| crystal | space group | case | functional | remark | result |
|---|---|---|---|---|---|
| fourth transition state in the aqueous cleavage of the Si-N bond of SiF3-NHSiH3 (a cluster model of silicon nitride) by water (helped by F⁻) | - | 3 further explicit waters, etchant at 1 mol/L, associative path; at this point: Si-F breaks | B3LYP-D4/C-PCM | - | Si–N distance to the leaving group 1.953 Å; abs(ν_imag) 99 cm^-1 |
| isolated system of one neutral arsenic atom and one neutral indium atom | - | head-on impact, CM-frame energies, lowest electronic state obtained | scalar-relativistic PBE0 | not checked against measurements | r_min(E = 1 eV) 1.973 Å; r_min(E = 3 eV) 1.842 Å; r_min(E = 10 eV) 1.629 Å; r_min(E = 30 eV) 1.392 Å; r_min(E = 100 eV) 1.123 Å; r_min(E = 300 eV) 0.895 Å |
| fluorinated β-Ga2O3(010) with 11.6 F/nm² | - | ligand transfer F* + AlCl(CH3)2 → Cl* + AlF(CH3)2, which hands Cl to a top Ga atom (originally bonded to 3 F and 2 O; already with 2 Cl in place of as many F), periodic surface cell, 1.37 nm² in area | RPBE//r2SCAN+rVV10 | not checked against measurements; other bonds change too; the ligand ends on another atom; the surface is metastable, as it has a lower form | overall reaction energy, separated reactants to separated products -0.40 eV; desorption energy (E_des) of the gas-phase product -0.15 eV |
| amorphous SiO2 film surface with an areal OH density of 4.1/nm² | - | reaction O-H* + Hf(MeCp)2Me(OMe) → O-Hf(MeCp)2(OMe)* + CH4 (Hf(MeCp)2Me(OMe) = methoxo(methyl)bis(methylcyclopentadienyl)hafnium) at a full inhibitor layer of bis(dimethylamino)dimethylsilane (bound by SiMe2(NMe2)2 + H* → SiC4H12N* + C2H7N; 2.1 per nm²), less one molecule per cell,, surface cell area 1.45 nm², p = 10 Pa | transition-state theory on ωB97M-V//r2SCAN+rVV10 | not checked against measurements; one patch of a glass that a learned potential made; the reference layer relaxed to a lower form; the slab has a lower form; with estimated vibrations | log10 k_fwd (k_fwd in s⁻¹, adsorbed reactant) at 250 °C 1.4 |
| a-InGaZnO (In:Ga:Zn = 4:1:1) | - | In atom (bonded to 5 O and 1 H; to 6 O without the defect; 2.18 Å from the defect) at an O vacancy holding two H (charge 0; as two H on metals; the missing O was bonded to 3 In and 1 Ga; nearest metals In at 2.2 Å, In at 2.2 Å, In at 2.2 Å, Ga at 2.3 Å and In at 3.1 Å) | r2SCAN | not checked against measurements; a learned potential made the glass; with the core hole its sign may differ | initial-state In 1s core-level binding energy shift relative to the In average in the defect-free film 0.20 eV; initial-state In 1s core-level shift (CLS) from the same atom's binding energy in the pristine structure 0.32 eV |
| amorphous HfO2 film surface with an areal OH density of 6.7/nm² | - | reaction [C2H3O2]* + Hf(NEtMe)4 → NEtMe* + [C2H3O2]Hf(NEtMe)3* (Hf(NEtMe)4 = tetrakis(ethylmethylamido)hafnium) at a full inhibitor layer of acetic acid (bound by AcOH + OH* → C2H3O2* + H2O; 6.7 per nm²), less one molecule per cell,, 1.19 nm² of surface per supercell | rev-vdW-DF2//r2SCAN+rVV10 | not checked against measurements; one patch of a glass that a learned potential made | reaction energy with the products still adsorbed, referenced to the separated reactants 0.83 eV |
| RhSi(010) (MnP structure type) with a single C atom adsorbed per surface supercell | - | surface cell area 142 Å² | LAK + Boltzmann transport | the same calculation in r2SCAN missed its lab check on pure metals | fraction of drift momentum lost in surface scattering, 1 - p (0 if specular) 0.832; dρ/d(1/t) per surface in the thick-film limit, averaged over transport directions 168.77 μΩ cm nm; Δρ·d per surface, thick-film limit, I ∥ [100] 285.38 μΩ cm nm; Δρ·d per surface, thick-film limit, I ∥ [001] 52.30 μΩ cm nm; per-defect diffuse scattering cross section 19.0 Å²; rise in ρd above the clean-surface value, normalised to one defect per nm² 38.52 μΩ cm nm |
| cobalt silicide (CoSi) | #198 | free-standing 0.42 nm diameter [110] nanowire, 8 atoms per unit cell, composition Co4Si4 | PBEsol on rescaled r2SCAN geometries | partly reconstructed from the ideal cut | N(EF) 0.850 states/(eV atom) |
| hydroxylated monoclinic ZrO2(-111), with 4.5 bridging OH per nm² | - | reaction [C6H5N]H* + Ru(EtCp)2 → [C6H5N]Ru(EtCp)* + EtCpH (Ru(EtCp)2 = bis(ethylcyclopentadienyl)ruthenium) at a full inhibitor layer of aniline (bound by aniline + OH* → C6H6N* + H2O; 2.3 per nm²), less one molecule per cell,, 1.33 nm² cell, gas at 10 Pa | transition-state theory on optB88-vdW//r2SCAN+rVV10 | not checked against measurements; with estimated vibrations | log10 of the net turnover frequency in s⁻¹ at 150 °C, neglecting competing reactions -20.5; log10 of the net turnover frequency in s⁻¹ at 250 °C, neglecting competing reactions -15.3; log10 of the net turnover frequency in s⁻¹ at 350 °C, neglecting competing reactions -13.1 |
| gaseous SiCl2(OiPr)2 | - | - | PBE0-D3(BJ) | - | central-atom-to-ligand Si-Cl distance 2.051 Å; central-atom-to-ligand Si-O distance 1.604 Å; partial charge on the central Si from IAO population analysis 1.50 e; QTAIM charge on the central Si 3.13 e |
| reaction Ru(PhEt)(chd)* → Ru(cyclo[CH2CHCHCHCHCH])(PhEt)* + H* on Ru(0001) | - | PhEt: ethylbenzene, chd: 1,3-cyclohexadiene | harmonic transition-state theory on RPBE//rev-vdW-DF2 | - | 300 °C reverse rate constant per site at unit coverages, log10(k/s⁻¹) 0.7; reactive sticking coefficient at 300 °C (log10) -11.8 |
| wurtzite AlN co-doped with Mg (16.7% of cation sites) and Hf (16.7% of cation sites) | - | zero stress, one Al32Mg8Hf8N48 special quasirandom structure (SQS) | r2SCAN+rVV10 | - | average Z*_Born(Al) for directions perpendicular to c 2.61 e; mean Born dynamical charge of Al along [0001] or [001] (c axis) 2.74 e; average Z*_Born(Mg) for directions perpendicular to c 1.84 e; mean Born dynamical charge of Mg along [0001] or [001] (c axis) 2.02 e; average Z*_Born(Hf) for directions perpendicular to c 3.54 e; mean Born dynamical charge of Hf along [0001] or [001] (c axis) 4.00 e |
| wurtzite-type Ga0.75Sc0.25N with indium substituted on 16.7% of the cation sites | - | zero stress, one Ga28Sc12In8N48 special quasirandom structure (SQS) | HSE06 | not checked against measurements | thickness-mode electromechanical coupling coefficient kt² 6.7 % |
| amorphous InGaZnO4 film surface with an areal OH density of 6.9/nm² | - | bis(ethylcyclopentadienyl)ruthenium adsorbed on a full inhibitor layer of (dimethylamino)trimethylsilane (bound by SiMe3(NMe2) + H* → SiC3H9* + C2H7N; 3.4 per nm²), surface cell area 1.16 nm², p = 10 Pa | transition-state theory on HSE06-D3(BJ)//r2SCAN+rVV10 | not checked against measurements; crowded by its periodic images; one patch of a glass that a learned potential made; the slab has a lower form; with estimated vibrations | log10 θeq of the intact molecule at 250 °C, neglecting reactions -7.8 |
| 4H-CSi | #186 | nearest-neighbor V(C)–As(Si) pair, 4H polytype, charge +2, spin 1/2, on the hexagonal site of C and the hexagonal site of Si, about C3v symmetry, nucleus: Si with 3 C at 1.84 to 1.85 Å, 3.18 Å from the atom with the most spin, mean of 3 alike | r2SCAN on HSE06 geometries | the isotropic part lacks core polarization | isotropic ²⁹Si hyperfine parameter A_iso -62.4 MHz; b(²⁹Si) (A∥ = a + 2b) -12.3 MHz |
| Nb on W's site beside N on S's site in free-standing monolayer 2H-WS2 | - | - | HSE06 | not checked against measurements | Eb (neutral pair from neutral constituents, positive means attraction) 0.36 eV |
| a-SiCN:H with 39 at.% H (modeled as Si36N22C28H54) | - | one CH4 molecule, TS structure, migration bottleneck in one model cell, d(center–nearest atom) = 2.11 Å in the pristine glass, shortest contact r(H···H) = 1.95 Å | r2SCAN+rVV10 | the glass is a bond-switching model | 7th highest harmonic frequency of the guest (host atoms fixed) 1330 cm^-1; 8th highest harmonic frequency of the guest (host atoms fixed) 1310 cm^-1; 9th highest harmonic frequency of the guest (host atoms fixed) 1300 cm^-1; 10th highest harmonic frequency of the guest (host atoms fixed) 330 cm^-1; 11th highest harmonic frequency of the guest (host atoms fixed) 240 cm^-1; 12th highest harmonic frequency of the guest (host atoms fixed) 190 cm^-1 |
| anatase TiO2 with 2 Al for Ti and 2 interstitial Li in 8 formula units | - | lowest arrangement found, stress-free, space group P-4m2, the ideal anatase cell's axes a ≤ b | r2SCAN+rVV10 | this method missed its lab check | soft-mode frequency along the a axis 66 cm^-1; frequency of the b-polarised soft phonon 66 cm^-1; frequency of the c-polarised soft phonon 165 cm^-1; soft-mode fraction of the ionic dielectric tensor component ε_ion,aa 0.39; relative weight of the soft mode in the phonon part of the permittivity (E ∥ b) 0.39; soft-mode fraction of the ionic dielectric constant along c 0.46 |
| clean Mo(110) | - | C atom (bonded to 3 H and C) of intact adsorbed EtI, adsorbate coverage of 0.89 per nm² | r2SCAN ΔSCF on r2SCAN+rVV10 geometries | not checked against measurements; at best metastable, as a reacted form is lower | core-level C 1s binding-energy shift (relative to C bonded to 3 H and C in gaseous EtI, after adding the adsorbate-free surface's work function) -1.78 eV; initial-state part of the C 1s shift (relative to C bonded to 3 H and C in gaseous EtI, after adding the adsorbate-free surface's work function) 0.92 eV; final-state (screening) part of the C 1s shift (relative to C bonded to 3 H and C in gaseous EtI, after adding the adsorbate-free surface's work function) -2.70 eV |
| reaction cyclo[CCHCHCHCHCH]* → cyclo[CCCHCHCHCH]* + H* on Mo/N-terminated β-Mo2N(001) | - | - | harmonic transition-state theory on RPBE//rev-vdW-DF2 | - | log10 k_fwd (s⁻¹) at 200 °C 9.8; log10 k_fwd (s⁻¹) at 300 °C 10.4; log10 k_fwd (s⁻¹) at 400 °C 10.9; 300 °C reverse rate constant per site at unit coverages, log10(k/s⁻¹) 8.4 |
| first intermediate in the aqueous cleavage of the Si-Si bond of SiH2(OH)-SiF3 (a cluster model of silicon) by F⁻ | - | 3 further explicit waters, etchant at 1 mol/L, associative path; at this point: adduct | B3LYP-D4/C-PCM | - | r(Si–Si_leaving) 2.574 Å; Si-F bond length (entering group) 1.715 Å; angle between the newly formed bond and the leaving-group bond 177 ° |
| vapor-phase ligand metathesis of SnCl4 with Al(C2H5)3 giving Sn(C2H5)Cl3 and Al(C2H5)2Cl | - | - | CCSD(T)//ωB97X-D3(BJ) | not checked against measurements | ΔrH(298 K) -122.2 kJ/mol |
| electron-impact ion-pair formation from gas-phase HfFCl giving HfCl⁺ and F⁻ | - | - | PBE0-D3(BJ)//ωB97X-D3(BJ) | not checked against measurements | thermodynamic energy threshold E_thr at 0 K 10.45 eV |
| cubic O3Sc2 | #206 | H(O) | DD-RSH-CAM | this method missed its lab check on levels | no-phonon line energy for hole trapping by the defect in charge state 0 6.10 eV; Franck-Condon shift dFC for capture of a hole by a center of charge 0 1.12 eV; mean energy of the phonons coupled to hole capture by a centre of charge 0 71 meV; lower limit of the Huang-Rhys parameter for hole capture at q = 0 15.7; ΔEb (classical, nonradiative hole capture, q = 0) 5.56 eV; emission peak energy for radiative hole capture in charge state 0 4.98 eV |